formula & symmetry & system & method & remark & result & observed \\
\hline
AgCo$_{3}$ & #187 & (11$\bar{2}$0) face, film thickness 7.7 Å & MACE-MPA-0 (machine-learned potential) & - & surface energy 1.49 J/m² & - \\
InPtRh$_{2}$ & #139 & - & HSE06 & - & density of states within about 0.4 eV of the Fermi level 0.798 states/eV per atom & - \\
Cs2RbIn9 & I-4m2 & - & PET-MAD-S 1.6 (machine-learned potential) & - & elastic constant C44 14.55 GPa; highest zone-centre vibration of the computed cell 195.7 cm⁻¹; energy of mixing from CsIn3 and RbIn3 in the I-4m2 structure -0.257 meV/atom; Poisson's ratio (Hill average) 0.267; longitudinal speed of sound in a polycrystal 2.836 km/s; transverse speed of sound in a polycrystal 1.598 km/s & - \\
S$_{3}$Ti & #63 & isolated sheet, 2 monolayers & revTPSS & - & electron affinity 5.08 eV & - \\
In$_{3}$NSb$_{2}$ & #119 & (100) face, film thickness 6.3 Å & HISS+SOC & doubtful: the k-points may have missed a band edge, or a crossing of bands & computed smallest direct gap 0.271 eV & - \\
Ge$_{2}$Na$_{2}$O$_{7}$Zr & #2 & $\mathrm{S_{O}}$ defect (site 4 of 7), substituted fraction x = 1/14 & HSE06 & - & lattice constant a 5.635 Å; lattice constant b 6.836 Å; lattice constant c 9.734 Å; mean distance from the doped site to its nearest neighbour 2.154 Å; change in volume per atom 7.029 % & - \\
Al2Te3 & I41md & neutral Te vacancy (3-fold site), 40-atom cell, Te-rich & r2SCAN+D3(BJ) & doubtful: it includes the strain energy of another functional's geometry & formation energy 3.05 eV & - \\
MgGeO3 & - & (110) film, about 8 Å thick & HISS & - & ionization energy 8.10 eV & - \\
Ag$_{2}$Al$_{3}$Cu$_{2}$ & #160 & neutral $\mathrm{V_{Cu}}$ defect (next to 6 Al and 6 Cu), supercell of 28 atoms & MS-PBEl & - & density of states within about 0.4 eV of the Fermi level 0.289 states/eV per atom & - \\
Al$_{2}$As$_{2}$GaSb & #44 & neutral $\mathrm{Al_{Sb}}$ defect, supercell of 30 atoms & r2SCAN+D3(BJ)-ATM & - & computed widest gap near the Fermi level 0.717 eV; computed gap between filled and empty levels 0.000 eV & - \\
Fe$_{4}$Si$_{3}$Ti & #123 & $\mathrm{Ge_{Si}}$ defect (site 3 of 3), substituted fraction x = 1/12 & MACE-MPA-0 (machine-learned potential) & - & substitution energy 1.20 eV & - \\
GeNbTa & #62 & $\mathrm{In_{Ge}}$ defect, substituted fraction x = 1/8 & r2SCAN+SOC & - & density of states within about 0.4 eV of the Fermi level 0.345 states/eV per atom & - \\
In5As3Sb2 & C2/m & (001) surface, 13.1 Å film & LDA & - & density of states within about 0.2 eV of the Fermi level 0.463 states/eV per atom & - \\
L12 Rh$_{3}$V & - & - & HISS & - & density of states within about 0.4 eV of the Fermi level 0.373 states/eV per atom & - \\
rhombohedral Ni$_{3}$Se$_{2}$ & - & (10$\bar{1}$0) face, film thickness 10.3 Å & PBEsol & - & work function 4.92 eV & - \\
alpha-N$_{5}$P$_{3}$ & #15 & - & PBEsol+D3(BJ) & - & computed widest gap near the Fermi level 3.553 eV; computed gap between filled and empty levels 3.553 eV & N5P3 (amorphous): optical gap = 5.1 eV (film, approximate value) \\